First-principles data

Task: estimate the GGA-PBEsol result for the (110) surface of LaYAg2 (P4/mmm) (10.3 Å film).
Answer: density of states within about 0.2 eV of the Fermi level 1.053 states/eV per atom

Task: estimate the HISS result for the KLiCu2Cl4(001) surface (I222) (8.0-Å-thick slab).
Answer: calculated band gap 4.76 eV

Task: estimate the rev-vdW-DF2 result for neutral antisite La on the Al sublattice (LaAl) (4-fold site) in La2Pt4Al3Sn (P-4m2) (relative to the pure elements, supercell of 30 atoms) (remark: doubtful: it includes the strain energy of another functional's geometry).
Answer: defect formation energy 0.99 eV

Q: What does SG4 give for the PbSn4Se5(100) surface (C2/m) (12.2-Å-thick slab) (remark: doubtful: the cells may differ in a second way, such as a distortion that only some of them made, so their differences needn't come from the stated change)?
A: The calculated band gap is 0.77 eV.

Task: estimate the GGA-PBEsol result for the (001) surface of Y2InN (Cmcm) (12.0 Å film).
Answer: density of states within about 0.2 eV of the Fermi level 0.620 states/eV per atom

Q: What does r²SCAN give for Ti2Nb2C3 (P-1)?
A: The density of states within about 0.4 eV of the Fermi level is 0.377 states/eV per atom.

Task: estimate the r²SCAN result for Ba substituting for Rb in RbF2 (I4/mmm) (1 in 8).
Answer: density of states within about 0.4 eV of the Fermi level 0.854 states/eV per atom

Task: estimate the HISS result for a substitutional Pb impurity at the Ti site (PbTi) in TiB (Pnma) (6.25% Pb substitution).
Answer: density of states within about 0.4 eV of the Fermi level 0.287 states/eV per atom

Q: What does r²SCAN give for the ordered InP0.8As0.2(100) surface (I-4) (9.3-Å-thick slab)?
A: The calculated smallest direct gap is 1.280 eV.

Task: estimate the r²SCAN result for the WMn2Ga(110) surface (P4/mmm) (4.2-Å-thick slab) (remark: doubtful).
Answer: work function 4.77 eV

Task: estimate the SOGGA11 result for neutral antisite Ga on the Sb sublattice (GaSb) (site 1 of 4) in Ga2AlSb3 (Pmm2) (24 atoms per supercell) (remark: doubtful).
Answer: net spin moment of the cell 0.264 μB and largest spin moment on one atom 0.032 μB

Task: estimate the SOGGA result for a substitutional Sc impurity at the Y site (ScY) in YRuAl11 (C2/m) (substitution level 1/4).
Answer: density of states within about 0.4 eV of the Fermi level 0.430 states/eV per atom

Task: estimate the HISS result for the NaCuC2(110) surface (P4/mmm) (7.9-Å-thick slab).
Answer: calculated smallest direct gap 2.936 eV

Task: estimate the HSE result for ordered Mg0.5Hg0.5Te (Pmn21).
Answer: calculated band gap 1.30 eV

Q: What does PET-OMat-S (machine-learned potential) give for a neutral C self-interstitial (C_i) in Nb6C5N (P-31m) (relative to the pure elements, supercell of 36 atoms)?
A: The defect formation energy is 3.84 eV.

Q: What does r²SCAN give for a neutral Sb vacancy (next to 8 Ti and 2 V) in Ti10VSb5 (C2) (32-atom cell, from the pure elements)?
A: The defect formation energy is 4.23 eV.

Q: What does r²SCAN give for USeTe (Pnma)?
A: The density of states within about 0.4 eV of the Fermi level is 0.730 states/eV per atom, the spin polarisation near the Fermi level is 86.68 % and the largest spin moment on one atom is 2.050 μB.

Task: estimate the mBEEF result for the (100) surface of HfTi2C (Cmmm) (4.6 Å film).
Answer: calculated band gap 0.00 eV

Q: What does DFT-LDA give for the VP4(001) surface (C2/c) (8.1-Å-thick slab)?
A: The work function is 5.31 eV.

Task: estimate the GGA-PBEsol result for the FeZn2(110) surface (I4/mmm) (5.5-Å-thick slab).
Answer: work function 4.37 eV

Q: What does HSE give for a neutral Ca vacancy (next to 2 Au, 6 Ca and 6 Pt) in Ca6Pt5Au (Immm) (24-atom cell)?
A: The density of states within about 0.4 eV of the Fermi level is 0.249 states/eV per atom.

Q: What does mBEEF give for the (110) surface of ZrInSn2 (P4/mmm) (5.5 Å film) (remark: doubtful)?
A: The density of states within about 0.2 eV of the Fermi level is 0.775 states/eV per atom.

Task: estimate the BEEF-vdW result for Pt5Ge (C2/m).
Answer: density of states within about 0.4 eV of the Fermi level 0.777 states/eV per atom

Q: What does vdW-DF3-opt1 give for the Ag2Zn2Sn(100) surface (P4/mbm) (7.8-Å-thick slab)?
A: The work function is 4.50 eV.

In experiments on Ni3Fe (Pm-3m), the ordered moment is 3 μB (for Fe, ordered alloy, approximate value, neutron scattering).
Task: estimate the GGA-PBEsol result for Ni3Fe (P63/mmc).
Answer: density of states within about 0.4 eV of the Fermi level 0.831 states/eV per atom, spin polarisation near the Fermi level -53.88 % and largest spin moment on one atom 2.821 μB

Task: estimate the r²SCAN result for a substitutional Ag impurity at the Sn site (AgSn) in hexagonal Ti3Sn (25% Ag substitution).
Answer: lattice constant a 5.857 Å, lattice constant c 4.748 Å, mean distance from the doped site to its 12 nearest neighbours 2.923 Å and change in volume per atom -1.095 %

Q: What does r²SCAN+rVV10 give for a substitutional Bi impurity at the Ta site (BiTa) (3-fold site) in Ba5Ta4O15 (P-3m1) (substitution level 1/4) (remark: doubtful: it includes the strain energy of another functional's geometry)?
A: The substitution energy is 8.69 eV.

Q: What does r²SCAN give for a substitutional Se impurity at the As site (SeAs) (site 6 of 6) in Ga8PAs6Sb (Pm) (substitution level 1/12)?
A: The lattice constant a is 7.015 Å, the lattice constant b is 4.064 Å, the lattice constant c is 13.36 Å, the mean distance from the doped site to its 4 nearest neighbours is 2.587 Å and the change in volume per atom is 1.353 %.

Task: estimate the HSE12+SOC result for the Ta4Rh(110) surface (I4/m) (15.1-Å-thick slab).
Answer: work function 4.06 eV

Q: What does MGGAC give for the (101) surface of Cs2SeF4Cl2 (I4/m) (17.4 Å film)?
A: The electron affinity is 3.01 eV.

Q: What does OFR2 give for a substitutional In impurity at the Cd site (InCd) in CdSnAsSb (R3m) (substitution level 1/7)?
A: The density of states within about 0.4 eV of the Fermi level is 0.150 states/eV per atom.

Task: estimate the MACE-MPA-0 (machine-learned potential) result for the (001) surface of Ba2IrO4 (I4/mmm) (6.6 Å film).
Answer: surface energy 0.45 J/m2